Calculated properties

Within r2SCAN, Th2SiGeO8 [I-4m2] is found to have a harmonic average of the effective mass of holes over crystal directions of 1.430 m_e, a Hill shear modulus of 57.52 GPa, a modulus of elasticity (Hill average) of 155.3 GPa, a mixing enthalpy with respect to I41/amd ThGeO4 and I41/amd ThSiO4 of 4.719 meV per atom, a Poisson's ratio (Hill) of 0.350 and an aggregate compressional wave velocity VP of 6.019 km s⁻¹.

An atomically thin sheet of monoclinic SnGeSe2 [P2_1/m, No. 11] (2 ML) was studied in rev-vdW-DF2, where its harmonic average of the effective mass of holes over crystal directions equals 0.265 m_e.